Computed values

With BEEF-vdW on rescaled rev-vdW-DF2 geometries, we obtain for Ir(100) with subsurface interstitial P (1.7 P/nm², most stable site at a depth of 2.15–4.3 Å) (remark: the same calculation in rev-vdW-DF2 missed its lab check on pure metals; the real surface reconstructs, unlike this one; a host atom moved far off its site; reference state: not fully relaxed) a ΔE relative to on-surface P of 4.30 eV.